Simulation summary

We ran r²SCAN on Cu2MnSiSe4 [I-42m, tetragonal] ((001)-plane biaxial strain: +1.6%, cell clamped out of plane) and found that its magnetic moment is 0.62 μB per atom.
We ran GGA-PBEsol on InAlBAs3 [P3m1, trigonal] and found that its formation energy is 0.05 eV per atom.